Calculated properties

Within RPBE//rev-vdW-DF2, the CH₂CHCH₂* + O* → CH₂CCH₂* + OH* step on the (111) surface of Mo (remark: not checked against measurements) is found to have a Δ_rE for separately adsorbed species of 0.38 eV.
Within LAK + Boltzmann transport with a constant mean free path, Cu2 Ga1 Sr1 (R-3m, #166) (r²SCAN geometry) (remark: the same calculation in r2SCAN missed its lab check; the mean Hall coefficient's sign depends on the scattering that is assumed; so anisotropic that a polycrystal's value can lie far from the mean) is found to have an ordinary R_H (B ∥ a, B → 0, 295 K) of 0.622 ×10⁻¹⁰ m³/C, a low-field ordinary R_H (295 K, H ∥ c) of 2.33 ×10⁻¹⁰ m³/C and a directionally averaged low-field Hall coefficient R_0 at T = 295 K of 1.19 ×10⁻¹⁰ m³/C.
Within ωB97M-V//r2SCAN+rVV10, the reaction SiMe3(OMe) → SiMe3* + OMe* (with further changes of bonds; SiMe3(OMe) = methoxytrimethylsilane) on amorphous HfO₂ surface with an OH density of 6.7 nm⁻² (1.19 nm² supercell) (remark: not checked against measurements; one patch of a glass that a learned potential made; other bonds change too) is found to have a final-state energy with products adsorbed, relative to reactants at infinite separation of -1.52 eV.
Within HSE06 on r2SCAN geometries, Mn_Al at the (10-10) IDB* inversion domain boundary in Al1 N1 (P6₃mc, #186) (q = -1) (remark: not checked against measurements) is found to have a segregation energy at the site closest to the fault plane (negative = bound) of -0.040 eV and a segregation energy at the lowest-energy site near the fault (negative = bound) of -0.036 eV.
Within r2SCAN+rVV10, wurtzite GaN with Mg on 12.5% of the cation sites and Ti on 12.5% of the cation sites (stress-free, one quasi-random Ga36Mg6Ti6N48 cell) is found to have an effective coordination number around N of 3.9 and a mean bond length around N of 1.953 angstrom.
Within r2SCAN + Boltzmann transport with a constant mean free path, Ca1 Ge2 Zn2 (I4/mmm, #139) (r²SCAN geometry) (remark: this method missed its lab check; a component's sign depends on the scattering that is assumed; the bands' parts of the mean Hall coefficient nearly cancel, so unequal scattering could change even its sign) is found to have an ordinary R_H (B ∥ a, B → 0, 295 K) of 2.25 ×10⁻¹⁰ m³/C, a low-field ordinary R_H (295 K, H ∥ c) of -1.23 ×10⁻¹⁰ m³/C and a directionally averaged low-field Hall coefficient R_0 at T = 295 K of 1.09 ×10⁻¹⁰ m³/C.
Within r2SCAN+rVV10, a parallel bilayer of WS2 in AbA BcB stacking (under a vertical pressure of 1 GPa, sites lettered from the bottom, anions in capitals) (remark: not checked against measurements) is found to have an energy of the valence band top at the Gamma point measured from the vacuum level above of -5.487 eV, a contribution of layer 1 from the bottom to the valence band maximum of 46 %, a contribution of layer 2 from the bottom to the valence band maximum of 54 %, a CBM at K vs. vacuum (top surface) of -4.067 eV, a CBM weight on layer 1 from the bottom of 100 % and a CBM weight on layer 2 from the bottom of 0.00 %.
Within scalar-relativistic MP2, the isolated neutral V–Hg diatomic system (lowest-lying state found, central collision (b = 0), energy in the centre-of-mass frame) (remark: not checked against measurements) is found to have a minimum internuclear distance at a collision energy of 1 eV of 2.208 angstrom, a minimum internuclear distance at a collision energy of 3 eV of 1.997 angstrom, a minimum internuclear distance at a collision energy of 10 eV of 1.709 angstrom, a minimum internuclear distance at a collision energy of 30 eV of 1.421 angstrom and a minimum internuclear distance at a collision energy of 100 eV of 1.123 angstrom.